Calculated properties

Mo(NH2)I4* → Mo(NH)I4* + H* on the Mo/N-terminated β-Mo2N(001) surface was studied in RPBE//rev-vdW-DF2 (remark: this method puts whole depositions too far uphill; a pose with a barely broken bond is lower; close to its periodic image, so may depend on the cell's size), where its energy of reaction with all species adsorbed separately equals 0.23 eV.

CHC* dissociation into CH* and C* on the Al/Ni-terminated NiAl(110) surface was studied in rev-vdW-DF2 (remark: not checked against measurements), where its energy of reaction with all species adsorbed separately equals 0.31 eV.

An O atom (bonded to 1 In, 1 Ga and 2 Zn; 3.00 Å from the defect) at an O vacancy holding one H (charge -1; as H on metal; the missing O was bonded to 2 Ga and 1 Zn; nearest metals Ga at 1.9 Å, Zn at 2.5 Å, Ga at 2.9 Å, Ga at 3.1 Å and In at 3.6 Å) in amorphous form of InGaZnO4 was studied in r2SCAN meta-GGA (remark: such values missed their lab check; a learned potential made the glass; metals trap two of the electrons, and in HSE06 such forms are almost never as stable as charge +1; includes a lasting rearrangement of the glass), where its C_Q (e²qQ/h) of ¹⁷O equals 2.27 MHz and its ηQ equals 0.48.

the first intermediate in the aqueous cleavage of the Si-N bond of Si(NH2)3-NHSi(CH3)3 (a cluster model of SiCN) by water (helped by H3PO4) (3 further explicit waters, etchant at 1 mol/L, associative path; at this point: adduct) was studied in B3LYP-D4/C-PCM, where its d(Si–N) for the bond to the leaving group equals 1.761 angstrom, its length of the new Si-O bond equals 1.928 angstrom and its bond angle between the newly attached and departing groups equals 90 deg.

Within harmonic transition-state theory on r2SCAN+rVV10//rev-vdW-DF2, the reaction Ti(CH3NCH2)* → Ti* + CH3NCH2* on Si-terminated C54-TiSi2(111) (remark: the same calculation in rev-vdW-DF2 missed its lab check on barriers; the saddle has no imaginary mode on a rigid slab; an earlier saddle may be higher) is found to have a log₁₀ of the forward rate constant kf (s⁻¹) at 200 °C of 1.9, a log₁₀ of the forward rate constant kf (s⁻¹) at 300 °C of 3.6, a log₁₀ of the forward rate constant kf (s⁻¹) at 400 °C of 4.9 and a log10 of the site-normalized backward rate constant in s⁻¹ at unit coverages, 300 °C of 4.5.

Within ωB97M-V//ωB97X-D3(BJ), the gas-phase ion-pair formation e⁻ + HfOI2 → HfI2⁺ + O⁻ + e⁻ (remark: not checked against measurements) is found to have a thermodynamic energy threshold E_thr at 0 K of 13.28 eV.

Within ωB97M-V//ωB97X-D3(BJ), gaseous CrS⁻ (anion of: chromium monosulfide) is found to have a spin degeneracy of the electronic ground state of 6.

an epitaxial Nb film lattice-matched in plane to the bare ZrN(100) substrate (1 ML thick) was studied in r2SCAN+rVV10, where its work function equals 4.00 eV, its shortest bond from the contact layer to a substrate N atom equals 2.10 angstrom, its Bader charge q per atom, first atomic layer equals 0.12 e, its unsigned Hirshfeld spin moment per atom in the outermost layer equals 0.53 Bohr magnetons and its top-layer d-band center, εd − EF equals 0.57 eV.

A C atom (in C3H6O; bonded to O and 2 C, and to O of the surface) of reacted acetone (inserted into a surface Si-O bond) on amorphous SiO2 with 4.1 F per nm² (coverage 0.69 per nm²) was studied in r2SCAN ΔSCF on r2SCAN+rVV10 geometries (remark: not checked against measurements; one small patch, and a learned potential made the glass; the surface is metastable, as it has a lower form; other products may be lower), where its core-level C 1s binding-energy shift (relative to C bonded to O and 2 C in gaseous acetone) equals 0.77 eV, its initial-state part of the C 1s shift (relative to C bonded to O and 2 C in gaseous acetone) equals 2.05 eV and its final-state (screening) part of the C 1s shift (relative to C bonded to O and 2 C in gaseous acetone) equals -1.28 eV.

Within r2SCAN+rVV10, tetragonal (P42/nmc) ZrO2 with La on 6.25% of the cation sites, Al on 6.25% of the cation sites and compensating vacancies on 3.12% of the O sites (stress-free, one quasi-random Zr28La2Al2O62 cell) (remark: not checked against measurements; the tetragonal cell is distorted, and is tetragonal only on average) is found to have a Hill-averaged bulk modulus of 201 GPa and a Hill-averaged shear modulus of 76 GPa.

Within B2GP-PLYP-D3(BJ)//ωB97X-D3(BJ), the ionizing electron–FeF2(CO)4 collision producing FeF2(CO)3 + CO⁺ + 2e in the gas phase (remark: not checked against measurements; a ground state's spin is unsure) is found to have a thermodynamic energy threshold E_thr at 0 K of 14.07 eV.

Within GGA-PBEsol, N on Sb's site in AlSb in F-43m (neutral) is found to have a nitrogen–aluminum distance for the 4 closest aluminum neighbors of 2.04 angstrom and a N–Al stretching force constant for the 4 nearest Al neighbors of 2.9 eV/Å².

The C_Mo defect in 3R-moly disulfide (each chemical potential set to the energy per atom of the pure element) was studied in r2SCAN+rVV10 with HSE06 band edges (remark: not checked against measurements), where its formation energy (EF = Eg/2) equals 7.75 eV and its ground-state defect charge for EF − EV = Eg/2 equals -1 e.

Within CCSD(T)//ωB97X-D3(BJ), the gas-phase dissociative electron attachment e⁻ + TiCp → Ti + Cp⁻ (remark: not checked against measurements; a ground state's spin is unsure) is found to have a thermodynamic energy threshold E_thr at 0 K of 1.79 eV.

Within r2SCAN with semicore states, an O atom (bonded to 3 In and 1 Zn at 1.94 to 2.19 Å) in amorphous In-Zn oxide (In:Zn = 1:1) (defect-free, quenched sample 3) (remark: such values missed their lab check; a learned potential made the glass) is found to have a C_Q (e²qQ/h) of ¹⁷O of 2.25 MHz.

The reaction Si-CH3 + HCl → Si-Cl + CH4 of one molecule with one Si-CH3 bond in organosilicate glass (SiCOH) with CH3/Si = 2/3 (Si27C18O45H54 model) (single typical site: bond length 1.84 Å, Si under attack with 3 O and 1 C neighbors, departing C with 3 H and 1 Si neighbors and angles to the bond of 111°, 111° and 111°) was studied in PBE0-D3(BJ) on r2SCAN+rVV10 geometries (remark: the glass is a bond-switching model), where its calculated band gap Eg at Γ of the pristine host (no molecule present) equals 7.88 eV, its calculated band gap Eg of the simulation cell (Γ point, pre-reactive complex) equals 7.94 eV, its calculated HOMO–LUMO gap of the transition-state cell at Γ equals 6.79 eV and its calculated Eg(Γ) of the product cell equals 7.93 eV.

Within transition-state theory on optB88-vdW//r2SCAN+rVV10, the reaction RuO4 → RuO3* + O* at a full inhibitor layer of butylphosphonic acid (bound by BuPO3H2 → PC4H10O3* + ½ H2; 5.4 per nm²) on clean Cu(111) surface (surface cell area 1.48 nm², p = 10 Pa) (remark: not checked against measurements; a higher saddle may lie on the way; from a constrained structure, not a true saddle; the adsorbed precursor is ionized, so this holds only at about one per cell; the inhibitors move aside, over an unknown barrier; the product can fall back, so it assumes a further step that takes 1 s; with estimated vibrations) is found to have a log10 of the net rate per site in s⁻¹ at 150 °C, for this reaction in the absence of competing ones of -29.8, a log10 of the net rate per site in s⁻¹ at 250 °C, for this reaction in the absence of competing ones of -26.5 and a log10 of the net rate per site in s⁻¹ at 350 °C, for this reaction in the absence of competing ones of -24.2.

A C atom (in C4H10Al; bonded to 2 H, C and Al; one of 2 alike) of reacted AlEt3 (split into C4H10Al (on Si) and C2H5 (on Si)) on bare Si(100), with buckled dimers (p(2×2)) (coverage 0.85 per nm²) was studied in HSE06 ΔSCF on r2SCAN+rVV10 geometries (remark: not checked against measurements; other products may be lower), where its C 1s core-level shift vs. C bonded to 2 H, C and Al in gas-phase Al(C2H5)3 equals -1.27 eV.

an isolated neutral Xe–Xe atom pair (spin treatment: unrestricted, state: lowest found) was studied in scalar-relativistic r2SCAN, where its net number of unpaired spins at a separation of 2.6 Å equals 0.00, its net number of unpaired spins at a separation of 2.8 Å equals 0.00, its net number of unpaired spins at a separation of 3 Å equals 0.00, its net number of unpaired spins at a separation of 3.25 Å equals 0.00, its net number of unpaired spins at a separation of 3.5 Å equals 0.00 and its net number of unpaired spins at a separation of 3.75 Å equals 0.00.

Within r2SCAN+rVV10, Mg-substituted Pbca ZrO2 (antipolar orthorhombic), Mg/(all cations) = 3.12%, compensating O vacancy site fraction = 1.56% (epitaxially strained to the (111) plane of the polar phase at -2% biaxial strain, in its own lowest-energy orientation, single Zr31MgO63 SQS) (remark: not checked against measurements) is found to have a minimum pseudocubic lattice parameter of 5.005 angstrom, a pseudocubic lattice parameter bpc, with apc ≤ bpc ≤ cpc of 5.061 angstrom and a long-axis lattice parameter of the pseudocubic cell of 5.219 angstrom.

Within RPBE, SrNi2Ge in P63/mmc (remark: not checked against measurements) is found to have a total Fermi surface area, summed over both spins of 27.7 Å⁻², an average Fermi velocity of 5.85 ×10⁵ m/s and a Fermi-level DOS per atom of 0.617 states/(eV atom).

Ni3Ti-type HfPt3 (at the r2SCAN equilibrium geometry) was studied in PBEsol + Boltzmann transport with a constant mean free path (remark: not checked against measurements), where its transverse Lorentz-force magnetoresistance Δρ/ρ (mean over three axes, B × MFP = 100 T nm) equals 1.6 %, its transverse Lorentz-force magnetoresistance Δρ/ρ (mean over three axes, B × MFP = 1000 T nm) equals 74 %, its longitudinal orbital MR (three-axis average, field × mean free path = 100 T nm) equals 0.30 % and its longitudinal orbital MR (three-axis average, field × mean free path = 1000 T nm) equals 5.4 %.

Within HSE06 + transition-state theory with a kT/h prefactor, a Si dangling bond (backed by three Si, a centre of the Pb family) near the interface of SiO2 on Si(001), model 2 (1.2 Å into the Si from interface 2, total charge 0, reaction: Si-H + H′2 → Si-H′ + HH′) (remark: one path at one site in one model; this method missed its lab check) is found to have a log10(k_reverse [s⁻¹]) at 125 °C, incl. ZPE of -18.0 and a log10(k_reverse [s⁻¹]) at 400 °C, incl. ZPE of -5.2.

the gas-phase reaction CH3CH2SH + Si(OH)3(Si(OH)3) → SiH(OH)3 + Si(OH)3(SCH2CH3) (second reactant: a molecular model of an oxygen vacancy, which is an Si-Si bond; surface modeled: silica) was studied in ωB97X-D3(BJ), where its entropy of activation at 298 K and 1 bar (singlet pathway, from separated reactants) equals -187.2 J/(mol K) and its vibrational zero-point component of Δ‡H on the singlet PES referenced to the separated reactants equals 4.2 kJ/mol.

the gas-phase dissociative electron attachment e⁻ + SbHF2 → SbF2⁻ + H was studied in CCSD(T)//ωB97X-D3(BJ) (remark: not checked against measurements), where its thermodynamic energy threshold E_thr at 0 K equals 1.32 eV.

Within optB88-vdW//r2SCAN+rVV10, the reaction N-H* + Si(nPr)(OMe)3 → N-Si(nPr)(OMe)2* + MeOH (Si(nPr)(OMe)3 = trimethoxy(propyl)silane) on AlN(0001) with 0.75 ML NH2 + 0.25 ML NH3 on the surface Al atoms (slab cell with a surface area of 1.00 nm²) (remark: not checked against measurements; the polar slab has an unscreened field) is found to have a reaction energy from the separated reactants to the adsorbed products of 0.15 eV, an E(separated products) − E(separated reactants) of 0.63 eV, a reaction energy including product desorption, relative to the separated reactants, with the surface annealed of 0.39 eV and a by-product desorption energy of 0.48 eV.

layered hexagonal GaN co-doped with 4.17 cat% Zn and 2.08 cat% Nb, held flat (no applied stress, one SQS realization with cell contents Ga45Zn2NbN48) was studied in r2SCAN meta-GGA (remark: not checked against measurements), where its energy relative to the wurtzite phase equals 447.6 meV per formula unit.

Within HSE06 + transition-state theory with r2SCAN prefactors, an O vacancy in amorphous In-Ga-Zn oxide (In:Ga:Zn = 1:3:2) (168-atom sample no. 4) (remark: a learned potential made the glass; not checked against measurements; corrected for the glass's own relaxation) is found to have an Ea(D) of the defect (q = +2, 100–400 °C) of 1.51 eV and a base-10 logarithm of the diffusivity prefactor D0 in cm²/s in the +2 charge state, 100–400 °C of -1.0.

N2/β-Ga2O3(010) (clean surface) (associative (non-dissociative) adsorption at 0.73 nm⁻²) was studied in rev-vdW-DF2//r2SCAN+rVV10 (remark: the surface is metastable, as it has a lower form), where its E_slab+ads − E_slab − E_ads,free equals -0.28 eV.

a pair of neutral He and Be atoms in vacuum (spin treatment: unrestricted, state: lowest found) was studied in scalar-relativistic MP2 (remark: unlike r2SCAN's), where its net number of unpaired spins at a separation of 0.125 Å equals 0.00, its net number of unpaired spins at a separation of 0.6 Å equals 0.00, its net number of unpaired spins at a separation of 0.7 Å equals 0.00, its net number of unpaired spins at a separation of 0.8 Å equals 0.00 and its net number of unpaired spins at a separation of 0.9 Å equals 0.00.

The reaction Hf(NMe2)4 → C8H23HfN4* + H* (by C-H scission, with the H going to the surface's O; Hf(NMe2)4 = tetrakis(dimethylamido)hafnium) on Mo(110), with half a layer of O in threefold hollows (2×1) (1.12 nm² cell) was studied in optB88-vdW//r2SCAN+rVV10 (remark: r2SCAN+rVV10 missed its lab check on barriers; crowded by its periodic images; other bonds change too), where its ΔE‡ relative to the separated reactants equals -1.65 eV.

hydrolysis of the Si–Ge bond in the SiGe cluster model Si(GeH3)F2-GeH3 by H2O in aqueous solution (+3 explicit H2O, pure H2O, associative) was studied in LC-ωPBE-D3(BJ)/SMD//B3LYP-D4 (remark: this method missed its lab check; in ωB97M-V/SMD it lies below a neighboring minimum, so is no barrier from that side), where its ΔG(separated reactants → TS3) at 25 °C with 2 H transfers in TS3 equals 52.9 kJ/mol.